Computed values

[DFT-r2SCAN] PdAuSn8 [P2/c]: mean nearest-neighbour (NN) distance of palladium for a coordination number of 8 = 2.812 Å
[DFT-r2SCAN] Co2Ni2PdSi10 [#44]: mean nearest-neighbour (NN) distance of palladium for a coordination number of 8 = 2.446 Å
[DFT-r2SCAN] Mg8NiPd5Cu2 [#10]: mean nearest-neighbour (NN) distance of palladium for a coordination number of 8 = 2.716 Å, mean nearest-neighbour (NN) distance of nickel for a coordination number of 8 = 2.688 Å
[DFT-PBEsol] Pd2PtSn4 [#12]: mean nearest-neighbour (NN) distance of palladium for a coordination number of 8 = 2.765 Å